DFT results

Crystal; Symmetry; Theory; Remark; Formation energy from the elements [eV/atom]
RuSi4P4; P1; SOGGA11; -; -0.45
BaNbP2O8; C2/m; OFR2; doubtful: it includes the strain energy of another functional's geometry; -2.56